Calculated properties

| crystal | system | method | remark | energy of the hydroxyl pair with respect to the undissociated molecule [eV] |
|---|---|---|---|---|
| one added water molecule (whole or as two hydroxyls) in amorphous In-Ga-Zn oxide (In:Ga:Zn = 2:1:2) | at a site beside a void where it rests at charge 0 as two hydroxyls, with O bonded to In at 2.11 Å, In at 2.22 Å, and O bonded to Ga at 1.85 Å, In at 2.16 Å | r²SCAN | a learned potential made the glass; not checked against measurements, and a related check on crystals missed; one site in one model | -0.28 |
| water molecule taken up intact or as two OH groups by an amorphous oxide of indium, gallium and zinc in the atomic ratio 3:1:1 | at a site beside a void where it rests at charge 0 as two hydroxyls, with O bonded to In at 2.15 Å, In at 2.19 Å, In at 2.23 Å, and O bonded to Ga at 2.14 Å, In at 2.25 Å, In at 2.32 Å | HSE06 (relaxed in HSE06) | a learned potential made the glass; not checked against measurements, and a related check on crystals missed; one site in one model | -0.76 |